According to r²SCAN ΔSCF on r²SCAN+rVV10 geometries, a surface Mo atom (bonded to 10 Mo, and to N and Si of the adsorbate; 0.1 Å above the adsorbate-free surface's top heavy atom) beside reacted SiMe2(NMe2)2 (split into C5H15N2Si (on Mo) and CH3 (on Mo)) on bare Mo(110) (coverage 0.89 per nm²) (remark: its lab check passed, but had no case like this; other products may be lower) has a Mo 3d5/2 binding energy (referenced to the Fermi level, calibrated to one measured line) of 227.82 eV, a Mo 3d5/2 CLS relative to the substrate component of -0.07 eV, an initial-state contribution to the substrate-referenced molybdenum 3d5/2 binding-energy shift of 0.02 eV and a relaxation contribution to the Mo 3d5/2 chemical shift with respect to the substrate peak of -0.09 eV.